Computed values

With r2SCAN, we obtain for P solute at the fcc Rh Σ5 (001) twist grain boundary (A = 0.72 nm² per solute) (remark: not checked against measurements) an E(solute at its most stable site on either fracture surface) − E(solute on a substitutional site in bulk Rh) of -2.71 eV.